trigonal BaBiPO6 (P312) / GGA-PBEsol / K_0 100 GPa
tetragonal MnNi4 (I4/m) / MACE-MPA-0 (machine-learned potential) / K_0 171 GPa
V6RhNi (Pm-3) / GGA-PBEsol / K_0 227 GPa
hexagonal Zr4SiC2P (P-6m2) / GGA-PBEsol / K_0 171 GPa
tetragonal CaZnRuSi2 (I-4m2) / MACE-MPA-0 (machine-learned potential) / K_0 109 GPa
PtGe2 (Fm-3m) / rev-vdW-DF2 / K_0 111 GPa
tetragonal CsNa2SbO4 (I-42m) / SevenNet-0+D3(BJ) (machine-learned potential) / K_0 37 GPa
hexagonal BaAu2Al3 (P6/mmm) / PET-OMAD-S (machine-learned potential) / K_0 75 GPa
tetragonal Ag2ZnPbTe4 (I-4) / GGA-PBEsol / K_0 45 GPa
rhombohedral In3Al4P3As4 (R3m) / PET-OMAD-S (machine-learned potential) / K_0 66 GPa
CuZn2AlTe4 (I-42m) / GGA-PBEsol / K_0 54 GPa
TaCu5 (P-62m) / GGA-PBEsol / K_0 181 GPa
Sc3AlO (Pm-3m) / PET-OMAD-S (machine-learned potential) / K_0 97 GPa
hexagonal Ta4C2PS (P-6m2) / SevenNet-l3i5 (machine-learned potential) / K_0 198 GPa
cubic NbVW2 (Fm-3m) / PET-OMAD-S (machine-learned potential) / K_0 225 GPa
rhombohedral ordered Mg0.75Cd0.25O (R-3m) / LDA / K_0 166 GPa